Computed values

Crystal; Space group; System; Theory; Result
CdZnSi2Sb4; #82; -; SCAN+rVV10; ΔHf 0.08 eV per atom
Sr3Se2Te; #164; constrained to the Ba3Se2Te lattice; hybrid DFT (HSE06); theoretical direct band gap 2.696 eV